{"compound": "Ba5In4Te4S7", "space_group": "Imm2", "method": "revPBE", "formation energy [eV/atom]": -1.29}
{"compound": "orthorhombic HfO₃Pb", "space_group": "Pbam", "method": "vdW-DF2", "formation energy [eV/atom]": -2.85}